DFT results

vdW-DF2 predicts that N2O adsorbed on the clean Al(111) surface (associative (non-dissociative) adsorption at 0.91 nm⁻²) (remark: the slab relaxes otherwise than in r2SCAN+rVV10; at best metastable, as a reacted form is lower in r2SCAN+rVV10) has a shortest bond from adsorbate O to surface Al of 1.87 Å. rev-vdW-DF2 gives OH adsorbate on Ni2Al3(10-11), Al-terminated a shortest O–Al bond length between adsorbate and surface of 1.94 Å and an intramolecular O–H bond length of the adsorbed species of 0.98 Å. r²SCAN+rVV10 gives acetic acid adsorbed on bare amorphous Al2O3 (associative (non-dissociative) adsorption at 0.90 nm⁻²) (remark: one small patch, and a learned potential made the glass; at best metastable, as a reacted form is lower in r2SCAN+rVV10) a shortest bond from adsorbate O to surface Al of 1.89 Å, a minimum H···O distance of the O–H···O hydrogen bonds donated by the adsorbate of 1.48 Å, a largest change in O-H bond length on adsorption of 0.085 Å, a largest change in C-O bond length on adsorption of -0.069 Å and a largest change in carbon-carbon bond length on adsorption of -0.017 Å. rev-vdW-DF2 predicts that dmap adsorbed on Al-terminated θ-CuAl2(001) precovered with 10.9 O per nm² (1.83 nm² cell, dmap: 1-dimethylamino-2-propoxide) (remark: the surface itself rearranges; the layer has a lower arrangement that the search missed) has a shortest O–Al bond length between adsorbate and surface of 1.89 Å, a shortest N–Al bond length between adsorbate and surface of 2.18 Å, a r(C–C) within the adsorbate of 1.52 Å, an intramolecular C–O bond length of the adsorbed species of 1.46 Å and an intramolecular C–N bond length of the adsorbed species of 1.49 Å.